Calculated properties

r2SCAN+rVV10 run on a-MoO3 surface (4.1 OH nm⁻²) representing the native oxide of molybdenum, MoCl5 adsorbed, cell footprint 1.46 nm² (remark: one patch of a glass that a learned potential made) finished: minimum interatomic distance between Mo of the adsorbed molecule and O of the substrate surface = 2.08 Å, minimum interatomic distance between Cl of the adsorbed molecule and H of the substrate surface = 2.13 Å, maximum Mo-Cl bond strain in the molecule on adsorption = 7 %, adsorbate net charge from Bader analysis = 0.04 e
r2SCAN+rVV10 run on β-Si3N4(0001) with 6.0 OH and 6.0 NH per nm², MoF6 adsorbed, 1.50 nm² cell (remark: includes a surface proton's move; the slab has a lower form) finished: minimum interatomic distance between Mo of the adsorbed molecule and O of the substrate surface = 1.89 Å, minimum interatomic distance between F of the adsorbed molecule and H of the substrate surface = 1.79 Å, maximum Mo-F bond strain in the molecule on adsorption = 11 %, adsorbate net charge from Bader analysis = -0.47 e